Calculated properties

[r²SCAN] amorphous InGaZnO4, Ga atom (bonded to 4 O; 3.60 Å from the defect) at an O vacancy holding two H (charge 0; as two H on metals; the missing O was bonded to 2 In, 1 Ga and 1 Zn; nearest metals In at 2.1 Å, Zn at 2.2 Å, Ga at 2.3 Å, In at 2.6 Å and Zn at 3.0 Å) (remark: not checked against measurements; a learned potential made the glass; with the core hole its sign may differ): initial-state Ga 1s core-level shift (CLS) from the mean Ga binding energy in the defect-free film = -0.04 eV, initial-state ΔBE(Ga 1s) vs. the same atom without the defect = -0.07 eV